Simulation summary

Calculations on CH3CH(CH3)OH adsorbed on Mo(110) with an F precoverage of 10.7 nm⁻² (surface cell area 1.12 nm²) with rev-vdW-DF2 (remark: the layer has a lower arrangement that the search missed) yield an adsorbate net charge from Bader charge analysis of 0.13 e, a ΔWF on adsorption of -0.74 eV and a highest unscaled harmonic adsorbate frequency ω_max of 3311 cm⁻¹. Calculations on SiH2CH3 adsorbed on Si-terminated NbSi2(10-12) precovered with 16.9 Nb per nm² (surface cell area 1.53 nm²) with rev-vdW-DF2 (remark: the surface itself rearranges; the layer rearranges into a lower form than its reference; an adsorbed state may be short-lived; the layer is metastable) yield an adsorbate net charge from Bader charge analysis of -0.90 e, a ΔWF on adsorption of -0.11 eV and a highest unscaled harmonic adsorbate frequency ω_max of 3021 cm⁻¹. Calculations on SiH3(NiPr2) on the hydroxylated (001) facet of monoclinic-phase HfO2 bearing 7.6 bridging OH nm⁻² (molecular adsorption, coverage 0.95 nm⁻²) with r2SCAN+rVV10 yield a Q_Bader(adsorbate), net of 0.21 e and a vacuum level shift ΔE_vac due to adsorption of -0.21 eV. With rev-vdW-DF2, we obtain for atomic Co adsorbed on Co/Si-terminated CoSi(100) precovered with 15.4 Si per nm² (surface cell area 1.56 nm²) (remark: the surface itself rearranges; the layer is metastable) an adsorbate net charge from Bader charge analysis of -0.56 e, a ΔWF on adsorption of -0.01 eV and a highest unscaled harmonic adsorbate frequency ω_max of 262 cm⁻¹. Calculations on CHCH2NH2 adsorbed on Co/Si-terminated CoSi2(110) with rev-vdW-DF2 yield an adsorbate net charge from Bader charge analysis of -1.10 e, a ΔΦ_ads at an area of 1.21 nm² per adsorbate of -0.85 eV and a highest unscaled harmonic adsorbate frequency ω_max of 3391 cm⁻¹. Calculations on HCOOH on a Si0.5Ge0.5(100) slab with Si-bound OH and Ge-bound H on each dimer, on alternating sides of the row (molecular adsorption, coverage 0.82 nm⁻²) with r2SCAN+rVV10 (remark: one random arrangement of the alloy) yield a Q_Bader(adsorbate), net of -0.02 e and a vacuum level shift ΔE_vac due to adsorption of -0.01 eV. With r2SCAN+rVV10, we obtain for NO adsorbed on fluorinated anatase TiO2(101), with 5.2 terminal F and 5.2 bridging F per nm² (coverage 0.86 per nm², intact) (remark: the gap nearly closes, so it's sensitive to the cell and method) a Q_Bader(adsorbate), net of 0.29 e, a vacuum level shift ΔE_vac due to adsorption of -0.77 eV and an unsigned net spin moment of the adsorbate by Hirshfeld population analysis of 0.69 μB. With rev-vdW-DF2, we obtain for CH2CH2I adsorbed on Rh(111) precovered with 1.9 (Cp) per nm² (1.57 nm² cell) (remark: an adsorbed state may be short-lived) an adsorbate net charge from Bader charge analysis of -0.06 e, a ΔWF on adsorption of -0.19 eV and a highest unscaled harmonic adsorbate frequency ω_max of 3005 cm⁻¹. Calculations on GaEt3 adsorbed on fluorinated β-Ga2O3(010), with 2.9 terminal F and 8.7 bridging F per nm² (molecular adsorption, coverage 0.73 nm⁻²) with r2SCAN+rVV10 (remark: the surface is metastable, as it has a lower form; at best metastable, as a reacted form is lower in r2SCAN+rVV10) yield a Q_Bader(adsorbate), net of 0.24 e and a vacuum level shift ΔE_vac due to adsorption of -0.78 eV. With rev-vdW-DF2, we obtain for the NiCl adsorbate on the Al/Ni-terminated NiAl(110) slab with a pre-existing Ni adlayer of 22.4 atoms nm⁻² (surface cell area 0.94 nm²) (remark: the surface itself rearranges; the layer rearranges into a higher form than its reference, and a lower one may exist; an adsorbed state may be short-lived) an adsorbate net charge from Bader charge analysis of -0.32 e, a ΔWF on adsorption of -0.16 eV and a highest unscaled harmonic adsorbate frequency ω_max of 264 cm⁻¹. With rev-vdW-DF2, we obtain for CH3 adsorbed on Ir(211) precovered with hexafluoroacetylacetonate at 1.6 per nm² (1.82 nm² cell, hfac: hexafluoroacetylacetonate) an adsorbate net charge from Bader charge analysis of -0.10 e, a ΔWF on adsorption of -0.12 eV and a highest unscaled harmonic adsorbate frequency ω_max of 3043 cm⁻¹. Calculations on W(NtBu)2(NMe2)2 adsorbed on bare β-Si3N4(0001) (molecular adsorption, coverage 0.67 nm⁻²) with r2SCAN+rVV10 (remark: partly dissociated, with a bond stretched by over 18%; the surface is metastable, as it has a lower form) yield a Q_Bader(adsorbate), net of -0.47 e and a vacuum level shift ΔE_vac due to adsorption of -1.71 eV.